{"formula": "intact N2 molecule in the interstitial space of amorphous In–Ga–Zn oxide (In/Ga/Zn = 2/2/1)", "case": "adjacent to a void, where the charge 0 state is an N2 molecule with no metal bound to either N, Fermi energy at the conduction band edge, relative to gaseous N2", "xc": "DD-PBE0", "remark": "a learned potential made the glass; not checked against measurements; without dispersion; one site in one model", "formation energy of the defect in the 0 charge state [eV]": 1.51}
{"formula": "Ru(Me-amd) adsorbed on Ru(10-11)", "case": "Me-amd: N,N'-dimethylacetamidinate", "xc": "optB88-vdW//rev-vdW-DF2", "remark": "the same calculation in rev-vdW-DF2 missed its lab check", "formation energy (reference phases: Ru(s), CH4(g), NH3(g), H2(g)) [eV]": 3.09}
{"formula": "near-interface O vacancy in the nitrided SiO2/4H-SiC system on the polar (0001) and (000-1) faces", "case": "5.4 Å into the amorphous SiO2 from interface 2, the C face, (000-1), of 4H-SiC against nitrided SiO2, at a site bonded to 2 Si, Fermi level at the VBM of 4H-SiC, against O2 molecules", "xc": "HSE06", "remark": "one site in one model; a lower state of another sort isn't counted; not checked against measurements", "formation energy, charge state +1 [eV]": 5.35}
{"formula": "CH(ad) on Ir(111) precovered with the same species at an areal density of 5.8 nm⁻²", "case": "simulation cell of 1.03 nm² in the surface plane", "xc": "rev-vdW-DF2", "remark": "this method missed its lab check on clean surfaces", "reaction energy of formation from gaseous CH4 and gaseous H2 [eV]": 0.82, "ΔΔE_ads vs. clean surface (positive = weaker binding) [eV]": 0.41}
{"formula": "an O vacancy near the interface of amorphous Al2O3 on β-Ga2O3(-201)", "case": "1.9 Å into the amorphous Al2O3 from interface 2, at a site bonded to 3 Al, Fermi level at the VBM of β-Ga2O3, against O2 molecules", "xc": "r²SCAN", "remark": "one site in one model; not checked against measurements", "formation energy, charge state +1 [eV]": 3.84, "formation energy, charge state 0 [eV]": 6.97}
{"formula": "amorphous gallium zinc oxide (Ga:Zn = 5:1 in atomic ratio) with interstitial fluorine", "case": "fluoride site in the -1 state, F bound to 2 Ga (1.93, 1.93 Å), E_F at the CB edge, ref. ½F2", "xc": "HSE06 (relaxed in HSE06)", "remark": "a learned potential made the glass; not checked against measurements; one site in one model", "formation energy of the defect in the -1 charge state [eV]": -3.43}
{"formula": "amorphous indium zinc oxide (In:Zn = 1:3 in atomic ratio) with interstitial oxygen", "case": "at a site where it rests at charge 0 as a peroxide ion, with O bonded to Zn at 2.08 Å, In at 2.27 Å, and O bonded to Zn at 2.02 Å, Zn at 2.02 Å, Zn at 2.05 Å, Fermi level at the conduction band minimum, against ½O2", "xc": "r²SCAN", "remark": "a learned potential made the glass; not checked against measurements, and a related check on crystals missed; one site in one model", "formation energy of the defect in the 0 charge state [eV]": 0.78}
{"formula": "Co(tmeda)(C2H4) adsorbed on Co(0001)", "case": "tmeda: tetramethylethylenediamine", "xc": "rev-vdW-DF2", "remark": "this method missed its lab check", "formation energy (reference phases: Co(s), CH4(g), NH3(g), H2(g)) [eV]": 6.26}
{"formula": "near-interfacial H_i defect in the Al2O3-on-4H-SiC(0001) structure", "case": "3.7 Å into the amorphous Al2O3 from interface 1, the Si face, (0001), of 4H-SiC against Al2O3, bonded to 1 O at charge +1, bonded to 2 Al at charge -1, Fermi level at the VBM of 4H-SiC, against H2 molecules", "xc": "HISS", "remark": "one site in one model; not checked against measurements", "formation energy, charge state 0 [eV]": 2.35}
{"formula": "chain-C6 adsorbed on Si-terminated IrSi(011) (axes b < a < c)", "case": "chain-C6: a chain of bare carbon atoms", "xc": "r²SCAN+rVV10//rev-vdW-DF2", "remark": "the same calculation in rev-vdW-DF2 missed its lab check", "reaction energy of formation from gaseous CH4 and gaseous H2 [eV]": 13.14}
{"formula": "Ti(CH3CH(CH2)O)(CH3CH(CH3)O) adsorbed on Si/Ti-terminated C54-TiSi2(131) (axes a < b < c)", "xc": "optB88-vdW//rev-vdW-DF2", "remark": "the same calculation in rev-vdW-DF2 missed its lab check", "formation energy (reference phases: Ti(s), CH4(g), H2O(g), H2(g)) [eV]": -0.75}
{"formula": "adsorbed CH3NC on Cu(111)", "xc": "rev-vdW-DF2", "remark": "this method missed its lab check", "E_f [CH4(g)/NH3(g)/H2(g) reference] [eV]": 3.18}
{"formula": "F on O's site in amorphous In-Ga-Zn oxide (In:Ga:Zn = 3:1:2)", "case": "at an O site originally bonded to In at 2.03 Å, In at 2.05 Å, In at 2.08 Å, Fermi level at the conduction band minimum, against ½F2 and ½O2", "xc": "r²SCAN", "remark": "a learned potential made the glass; not checked against measurements; one site in one model; in a larger cell the conduction band may take its electrons", "formation energy of the defect in the -1 charge state [eV]": 1.03}
{"formula": "an interstitial N2 molecule in amorphous In-Zn oxide (In:Zn = 2:1)", "case": "at a site beside a void where it rests at charge 0 as an N2 molecule, with N bonded to no metal, and N bonded to no metal, Fermi level at the conduction band minimum, against N2 gas", "xc": "DD-PBE0", "remark": "a learned potential made the glass; not checked against measurements; without dispersion; one site in one model", "formation energy of the defect in the 0 charge state [eV]": 0.75}
{"formula": "single N2 molecule in an interstitial position in amorphous InGaZnO4 cooled from the melt at 270 K/ps", "case": "cavity-adjacent position occupied in the 0 charge state by molecular N2, with a 2.49 Å In–N bond and the second N uncoordinated by metal, ε_F at the CBM, chemical potential taken from N2 gas", "xc": "DD-PBE0", "remark": "a learned potential made the glass; not checked against measurements; without dispersion; one site in one model", "formation energy of the defect in the 0 charge state [eV]": 1.14}
{"formula": "CH3C(CH3)CH3 on Hf/N-terminated HfN(100)", "xc": "rev-vdW-DF2", "remark": "this method missed its lab check; the program warned about an electronic state", "reaction energy of formation from gaseous CH4 and gaseous H2 [eV]": 1.71}